Ni6SnSb (P-6m2, No. 187) by DFT-r2SCAN (remark: without LO-TO splitting) → highest zone-center phonon 266 cm⁻¹
AuSnBi (F-43m, No. 216) by PET-OMat-S (machine-learned potential) (remark: without LO-TO splitting) → highest zone-center phonon 91 cm⁻¹